Simulation summary

ordered Ge0.5Si0.5O2 in Cmmm, (010) surface plane, 12.3-Å-thick slab by r2SCAN+D3(BJ)-ATM -> conduction band minimum below the vacuum level 4.95 eV
La3ScO6 in Amm2, (010) surface plane, 18.7-Å-thick slab by LDA -> conduction band minimum below the vacuum level 2.06 eV
Ba2MgAl2As4 in C2/m, (010) surface plane, 8.1-Å-thick slab by SCAN+rVV10 -> conduction band minimum below the vacuum level 3.07 eV
InSbSe2 in R-3m, (10-10) surface plane, 7.2-Å-thick slab by HSE06 -> conduction band minimum below the vacuum level 4.04 eV
MgNi3F8 in R-3m, ultrathin sheet, 2-layer slab by OFR2 -> conduction band minimum below the vacuum level 4.95 eV
CaAgBi in P63mc, (10-10) surface plane, 4.2-Å-thick slab by HSEsol -> conduction band minimum below the vacuum level 3.39 eV
LiTiSi2O6 in C2/c, (001) surface, 5.0 Å film by HSE06 -> conduction band minimum below the vacuum level 4.17 eV
ordered In0.5Ga1.5NAs in P3m1, (11-20) surface plane, 9.1-Å-thick slab by TM -> conduction band minimum below the vacuum level 4.43 eV
KSnH in Ama2, (100) surface plane, 9.3-Å-thick slab by r2SCAN -> conduction band minimum below the vacuum level 2.84 eV
BaTeS3 in Pnma, (001) surface, 11.0 Å film by HISS -> conduction band minimum below the vacuum level 2.47 eV
CaPtH4 in Immm, (100) surface plane, 11.6-Å-thick slab by PBEsol -> conduction band minimum below the vacuum level 3.88 eV
RaAgSF in P4/nmm, (100) surface plane, 8.6-Å-thick slab by r2SCAN -> conduction band minimum below the vacuum level 2.22 eV
ordered Sn0.8Ge0.2Se2 in C2/m, ultrathin sheet, 2-layer slab by rVV10 -> conduction band minimum below the vacuum level 5.77 eV
ordered PtSe1.5Te0.5 in Pm, ultrathin sheet, thickness 1 layer by rVV10 (remark: doubtful) -> conduction band minimum below the vacuum level 4.29 eV
scheelite-type ScVO4, (001) surface plane, 7.9-Å-thick slab by r2SCAN -> conduction band minimum below the vacuum level 5.38 eV
Ta2W2MoS10 in Cm, sheet, 1 layer by optB88-vdW -> conduction band minimum below the vacuum level 5.68 eV